Calculated properties

InGaZnO4 (amorphous, low density, 5.53 g/cm³), O atom (bonded to 1 In, 1 Ga and 2 Zn; 2.86 Å from the defect) at interstitial H (charge +1; as a hydroxyl; nearest metals Zn at 2.4 Å, Ga at 2.5 Å, Ga at 2.5 Å, In at 2.6 Å and In at 3.0 Å) by LAK on r2SCAN geometries (remark: such values missed their lab check; a learned potential made the glass) -> quadrupole coupling C_Q of ¹⁷O -3.29 MHz